DFT results

PET-MAD-S 1.6 (machine-learned potential) gives B20 cobalt monosilicide (P213) (uniaxially strained by -4.5% along [110]) a mean atomic volume of 10.3 Å3/atom. PBE gives tetragonal potassium hexachlorostannate (uniaxially strained by +1.5% along [001]) an electron band mass of 0.72 m_0. SevenNet-l3i5 (machine-learned potential) predicts that TiSiC2 (P3m1) has a frequency of the lowest Γ-point optical mode (negative values denote imaginary frequencies) of 43.28 cm^-1. PBEsol gives anti-Ruddlesden-Popper Sr4P2O a calculated lowest direct bandgap of 1.162 eV. PBE predicts that HfTaCSi (R3m) has a mean atomic volume of 14.8 Å3/atom. PET-MAD-S 1.6+D3(BJ) (machine-learned potential) gives Zr2Br3Cl5 (P1) (biaxially strained by +1% in the (001) plane) an E_strained − E_unstrained of 0.488 meV atom⁻¹ and an average in-plane stress (tensile positive) of 0.262 GPa. PBEsol predicts that Li2TaNbO6 (P4/m) (under an applied pressure of 4 GPa) has a volume change of -2.442 %. GFN1-xTB (tight binding) predicts that B2PAs (P-4m2) has a G_VRH of 131.3 GPa, a polycrystalline Young's modulus (Hill) of 308.2 GPa, an elastic stiffness constant C11 of 349.6 GPa, an elastic stiffness constant C12 of 34.74 GPa and an elastic stiffness constant C13 of 89.69 GPa.